Computed values

formula; case; method; remark; ⁴³Ca principal hyperfine constant A1 (smallest in magnitude) [MHz]; intermediate-magnitude principal value of the ⁴³Ca hyperfine tensor [MHz]; largest principal ⁴³Ca hyperfine interaction constant by absolute value [MHz]
α-aluminum(III) oxide; Mg atom occupying an Al lattice site neighboring a Ca atom occupying an Al lattice site, charge -1, spin 1/2, about C1 symmetry, nucleus: Ca with 6 O at 2.08 to 2.33 Å, part of the defect, 2.12 Å from the atom with the most spin; HSE06; the isotropic part lacks core polarization; -10.0; -10.1; -22.9
monoclinic zirconium(IV) oxide; vacant O site neighboring a Ca atom occupying a Zr lattice site, charge +1, spin 1/2, on the O site with 3 Zr at a mean 2.09 Å, about C1 symmetry, nucleus: Ca with 6 O at 2.21 to 2.33 Å, part of the defect, 2.27 Å from the atom with the most spin; HSE06; "this charge is never the stable one; the isotropic part lacks core polarization"; 0.70; 2.67; 2.76